Simulation summary

compound; system; functional; minimum interatomic distance between O of the adsorbed molecule and Ru of the substrate surface [Å]; precursor Ru height above the top non-hydrogen atom of the undisturbed layer [Å]; net Bader charge of the adsorbed molecule [e]
clean ruthenium (0001) surface; "RuO4 adsorbed on a full inhibitor layer of bis(dimethylamino)dimethylsilane (bound by SiMe2(NMe2)2 → SiC6H17N2* + ½ H2; 1.9 per nm²), less one molecule per cell,, A = 1.57 nm² per cell"; r2SCAN+rVV10; 1.95; -2.0; -1.58